First-principles data

r2SCAN+rVV10 gives LaPt2(110) on CaP(10-10) (remark: this method failed a lab check: work of separation) an interface separation energy of 2.61 J/m^2.

r2SCAN+rVV10 predicts that MgSe(100) on BaSe(100) has an interface separation energy of 0.43 J/m^2, a shortest interatomic distance across the interface of 2.65 Å and an interface dipole of 0.91 eV.

r2SCAN+rVV10 gives P21/c XeF4(11-1) on P2/c MgWO4(11-1) an interface separation energy of 0.42 J/m^2, a shortest interatomic distance across the interface of 2.08 Å and an interface dipole of -0.67 eV.

r2SCAN+rVV10 gives P-6m2 LiPd(10-10) on P-3m1 La2O3(01-11) (remark: this method failed a lab check: work of separation) an interface separation energy of 1.27 J/m^2.

r2SCAN+rVV10 gives SiC(110) (F-43m) on LaYO3(001) an interface separation energy of 2.36 J/m^2, a shortest interatomic distance across the interface of 1.66 Å and an interface dipole of 2.29 eV.

r2SCAN+rVV10 predicts that TaB2(10-11) on Cu2SnTe3(010) has an interface separation energy of 1.19 J/m^2, a shortest interatomic distance across the interface of 2.08 Å and an interfacial contact potential of -0.05 eV.

r2SCAN+rVV10 gives TiAl(101) on Gd3GaO6(110) (remark: this method failed a lab check: work of separation) an interface separation energy of 1.83 J/m^2.

r2SCAN+rVV10 gives CuAlS2(110) on HfS3(001) an interface separation energy of 0.28 J/m^2, a shortest interatomic distance across the interface of 2.34 Å and an interface dipole of 0.77 eV.

r2SCAN+rVV10 gives R-3m PtCoO2(0001) on I23 Bi12SiO20(100) (remark: this method failed a lab check: work of separation) an interface separation energy of 2.64 J/m^2.

r2SCAN+rVV10 gives CrO2(101) on TlBiTe2(0001) (remark: this method failed a lab check: work of separation) an interface separation energy of 0.53 J/m^2.

r2SCAN+rVV10 gives IrAs3(110) on As2S3(010) an interface separation energy of 0.95 J/m^2, a shortest interatomic distance across the interface of 2.35 Å and an interface dipole of -0.24 eV.

r2SCAN+rVV10 gives rhombohedral MoS2(0001) on CdTe(111)B an interface separation energy of 0.21 J/m^2, a shortest interatomic distance across the interface of 3.62 Å and an interface dipole of 0.13 eV.